DFT results

1. SnBr2 (space group #62), +3% strain along the [001] axis, no transverse cell relaxation: rev-vdW-DF2 (remark: doubtful) hole effective mass (harmonic mean over directions) 2.161 m0
2. C4H8N2O2Se (space group #2): HSE06+D3 (remark: doubtful: the cell may not be fully relaxed) hole effective mass (harmonic mean over directions) 3.898 m0
3. Pb4CaSe5 (space group #87): DFT (PBEsol) formation energy per atom -0.8 eV/atom
4. AgC2N3 (space group #62), under biaxial strain of +2.4% in the (100) plane, other dimensions fixed: r2SCAN meta-GGA (remark: doubtful) electron effective mass 0.73 m0